formula; symmetry; method; lowest optical phonon at the zone centre (negative if imaginary) [cm⁻¹]
AgAsCaO4; I-4; MACE-MPA-0 (machine-learned potential); 57.88
Au2Zn4Zr3; C2/m; PET-OMat-S (machine-learned potential); 74.60
MgZn4Zr5; P4/mmm; PBEsol; 63.46
I5LiNa4; Immm; PBEsol; -55.93
Fe5Ni2PdPt2; Pmmm; PET-OMat-S (machine-learned potential); 49.16
IrLaZn; Pnma; PET-OMAD-S (machine-learned potential); 53.11
Ba2GaPdRh; P4/nmm; PBEsol; 19.49
BeSTe2Zn2; P6_3mc; SOGGA; 30.37
Pd2PtSn3Y3; P-62m; PBEsol; 91.80
Mo3Ta4; R-3m; PBEsol; 121.7
LaVNiP2; I-4m2; PBEsol; 112.4
Ti3Ru2Au; P4/mmm; PET-OMat-S (machine-learned potential); 62.07
As2HgK2Na2; R-3m; PET-MAD-S 1.6 (machine-learned potential); 28.63
Cu4NiRh; P4/mmm; PBEsol; 92.70
Hf2Se8TiZr; C2/m; PET-OMAD-S+D3(BJ) (machine-learned potential); 61.17
SZr3; I-4; PET-OMat-S (machine-learned potential); 64.96
BeS5Zn4; R3m; PBEsol; 51.37
MoTa4; I4/m; EAM (force field); 102.6
Ti2V2W3; R-3m; PET-OMat-S (machine-learned potential); 106.6
CoSi2TaZr; I-4m2; PBEsol; 104.2
Ir3La2Ru; P6_3/mmc; PBEsol; 59.03
Si3Ti2V; Amm2; PBEsol; 152.7
C5Ta2VW2; I4/mmm; PET-OMAD-S (machine-learned potential); -43.37
In2Pt2Sr; C2/m; PBEsol; 70.52